r2SCAN-D4//ωB97X-D3(BJ) predicts that gaseous GaMe3(AsH3) (name: (arsine)trimethylgallium) (remark: not checked against measurements; the ion is at best metastable) has a vertical detachment energy of the anion of 1.54 eV. HSE06 ΔSCF on r2SCAN geometries gives a metal with a share of the trapped electrons at interstitial H (charge -1; with two electrons trapped on metals) in amorphous InGaZnO4 (cooled at 270 K/ps) (remark: not checked against measurements; a learned potential made the glass; most sites may ionize in a larger cell; some sites include a lasting rearrangement of the glass; most sites are probably less stable than at charge +1) a Zn 2p binding energy shift scatter (1σ, 7 sites where the selected atom is Zn) of 0.39 eV. r2SCAN+rVV10 gives the etch reaction ScF3(s) + 3 HCl(g) → ScCl3(g) + 3 HF(g) of bulk solid phase of ScF$_{3}$ (Pm-3m) a ΔE$_{rxn}$ per atom removed (overall reaction) of 4.16 eV. ωB97M-V//ωB97X-D3(BJ) predicts that the fragmentation of SrBr into strontium and bromine atoms in the vapor phase (remark: not checked against measurements) has a D_0 of 3.47 eV.